First-principles data

| Crystal | Symmetry | Functional | Volume [Å³ per atom] |
|---|---|---|---|
| SnCu2Cs2Se4 | C222, orthorhombic | HSE06 | 29 |